DFT results

## diffusion of the pair of substitutional Al and a vacancy on Ta sites along the Σ13 (31-40) twin boundary in WC-type TaN
GGA-PBEsol results
remark: not checked against measurements; not relaxed in its magnetic state
minimum migration barrier over directions, relative to the bulk value: -0.65 eV
migration barrier in the easiest direction minus the bulk's, plus the segregation energy: -2.35 eV

## diffusion of the pair of substitutional Si and a vacancy on Ni sites along the Σ5 (310)[001] symmetric tilt grain boundary in CsCl-type NiAl
r2SCAN meta-GGA results
remark: not checked against measurements; a path might leave an antisite behind; the defect's lowest form includes an antisite, and might come apart; a lower path may exist
minimum migration barrier over directions, relative to the bulk value: -1.51 eV
migration barrier in the easiest direction minus the bulk's, plus the segregation energy: -3.07 eV